First-principles data

K4SiGeP4 (I222); SCAN+rVV10; formation energy -0.54 eV per atom
HfZrSe3Te (P3m1); hybrid DFT (HSE06) (remark: doubtful: it includes the strain energy of another functional's geometry); formation energy -1.41 eV per atom
ZrAgAl2 intermetallic (P4/mmm); DFT (PBEsol); formation energy -0.41 eV per atom
Mg5ZnO6 (magnesium zinc oxide) (P2/m); DFT (r2SCAN); formation energy -2.80 eV per atom
magnesium silicon arsenide (MgSiAs2) (Cm); hybrid DFT (HSE06) (remark: doubtful: it includes the strain energy of another functional's geometry); formation energy -0.35 eV per atom
Cd2Hg2ZnS5 (cadmium mercury zinc sulfide) (I-4m2); DFT (r2SCAN); formation energy -0.61 eV per atom
Cd2AlNO2 (Cmc21); MS1; formation energy -1.25 eV per atom
Ga2Al2N3P (Cmm2); LAK (remark: doubtful: it includes the strain energy of another functional's geometry); formation energy -0.76 eV per atom
SrWF6 (strontium tungsten fluoride) (P312); DFT (PBEsol); formation energy -2.83 eV per atom
SrCaAl4O8 (Pm); DFT (r2SCAN); formation energy -3.29 eV per atom
K2RbYI6 (R3); optPBE-vdW (remark: doubtful: it includes the strain energy of another functional's geometry); formation energy -1.79 eV per atom
Ba3CaFe2O9 (P-3m1); rMS-RPBEl (remark: doubtful: it includes the strain energy of another functional's geometry); formation energy -1.95 eV per atom